First-principles data

With r2SCAN, we obtain for Na2Rh2GeO6 (C2/m) a Vzz(Na) of -0.74 ×10²¹ V/m², an electric field gradient asymmetry η at the sodium nucleus of 0.73, a magnitude of e²qQ/h at the Na site of 1.87 MHz, a maximum sodium nuclear quadrupole resonance (NQR) frequency of 1.01 MHz, a Vzz(Rh) of -1.35 ×10²¹ V/m² and an electric field gradient asymmetry η at the rhodium nucleus of 0.80.

Calculations on Zn2(SeO3)F2 (Pnma, #62) with r2SCAN yield a Vzz(Zn) of -1.46 ×10²¹ V/m², an electric field gradient asymmetry η at the zinc nucleus of 0.65, a magnitude of e²qQ/h at the Zn site of 4.29 MHz, a maximum zinc nuclear quadrupole resonance (NQR) frequency of 1.20 MHz, a Vzz(Se) of -36.9 ×10²¹ V/m² and an electric field gradient asymmetry η at the selenium nucleus of 0.03.

With r2SCAN, we obtain for Y2GeSi2 (Immm, #71) a Vzz(Y) of 2.30 ×10²¹ V/m², an electric field gradient asymmetry η at the yttrium nucleus of 0.64, a Vzz(Ge) of -16.3 ×10²¹ V/m², an electric field gradient asymmetry η at the germanium nucleus of 0.75, a magnitude of e²qQ/h at the Ge site of 77.3 MHz and a maximum germanium nuclear quadrupole resonance (NQR) frequency of 12.3 MHz.

Calculations on Mg2Au6Al (P42/mnm) with r2SCAN yield a Vzz(Mg) of 0.16 ×10²¹ V/m², an electric field gradient asymmetry η at the magnesium nucleus of 0.88, a magnitude of e²qQ/h at the Mg site of 0.774 MHz, a maximum magnesium nuclear quadrupole resonance (NQR) frequency of 0.209 MHz, a Vzz(Al) of 0.99 ×10²¹ V/m² and an electric field gradient asymmetry η at the aluminum nucleus of 0.93.

With r2SCAN, we obtain for Pd (I4/mmm, #139) a Vzz(Pd) of -1.45 ×10²¹ V/m², an electric field gradient asymmetry η at the palladium nucleus of 0.00, a magnitude of e²qQ/h at the Pd site of 23.1 MHz and a maximum palladium nuclear quadrupole resonance (NQR) frequency of 6.93 MHz.

Calculations on Ni3GaB (P6_3/mmc, #194) with r2SCAN yield a Vzz(Ni) of 1.43 ×10²¹ V/m², an electric field gradient asymmetry η at the nickel nucleus of 0.42, a magnitude of e²qQ/h at the Ni site of 5.62 MHz, a maximum nickel nuclear quadrupole resonance (NQR) frequency of 2.89 MHz, a Vzz(Ga) of -11.0 ×10²¹ V/m² and an electric field gradient asymmetry η at the gallium nucleus of 0.00.

With r²SCAN+rVV10, we obtain for RbBaBiBr6 (P-31c) a Vzz(Br) of 20.5 ×10²¹ V/m², an electric field gradient asymmetry η at the bromine nucleus of 0.32, a magnitude of e²qQ/h at the Br site of 153 MHz and a maximum bromine nuclear quadrupole resonance (NQR) frequency of 77.9 MHz.

With r2SCAN, we obtain for AgMgF4 (P2_1/c, #14) a Vzz(Ag) of 15.9 ×10²¹ V/m², an electric field gradient asymmetry η at the silver nucleus of 0.89, a Vzz(Mg) of -0.60 ×10²¹ V/m², an electric field gradient asymmetry η at the magnesium nucleus of 0.37, a magnitude of e²qQ/h at the Mg site of 2.89 MHz and a maximum magnesium nuclear quadrupole resonance (NQR) frequency of 0.845 MHz.

Calculations on LaRuSn3 (Pm-3n, #223) with r2SCAN yield a Vzz(Ru) of 6.83 ×10²¹ V/m², an electric field gradient asymmetry η at the ruthenium nucleus of 0.00, a magnitude of e²qQ/h at the Ru site of 76.0 MHz, a maximum ruthenium nuclear quadrupole resonance (NQR) frequency of 22.8 MHz, a Vzz(Sn) of 18.4 ×10²¹ V/m² and an electric field gradient asymmetry η at the tin nucleus of 0.91.

Calculations on C14H14CoN2O8 (P-1, #2) with r²SCAN+rVV10 yield a Vzz(N) of 4.81 ×10²¹ V/m², an electric field gradient asymmetry η at the nitrogen nucleus of 0.29, a magnitude of e²qQ/h at the N site of 2.38 MHz, a maximum nitrogen nuclear quadrupole resonance (NQR) frequency of 1.96 MHz, a Vzz(Co) of -13.0 ×10²¹ V/m² and an electric field gradient asymmetry η at the cobalt nucleus of 0.65.

Calculations on RbNaAgP (P2_1/m, #11) with r²SCAN+rVV10 yield a Vzz(Rb) of 2.37 ×10²¹ V/m², an electric field gradient asymmetry η at the rubidium nucleus of 0.76, a magnitude of e²qQ/h at the Rb site of 7.66 MHz, a maximum rubidium nuclear quadrupole resonance (NQR) frequency of 4.18 MHz, a Vzz(Na) of 1.44 ×10²¹ V/m² and an electric field gradient asymmetry η at the sodium nucleus of 0.25.

Calculations on AcMg2H7 (P4_12_12, #92) with r2SCAN yield a Vzz(Ac) of 9.21 ×10²¹ V/m², an electric field gradient asymmetry η at the actinium nucleus of 0.63, a Vzz(Mg) of -0.75 ×10²¹ V/m², an electric field gradient asymmetry η at the magnesium nucleus of 0.69, a magnitude of e²qQ/h at the Mg site of 3.60 MHz and a maximum magnesium nuclear quadrupole resonance (NQR) frequency of 1.00 MHz.